DFT results

* PtPd6Fe in No. 225, (3 3 1) surface: r²SCAN surface energy per unit area 1.81 J m-2
* SnSb4Se4 in No. 164, (01-12) surface: r2SCAN+rVV10 surface energy per unit area 0.49 J m-2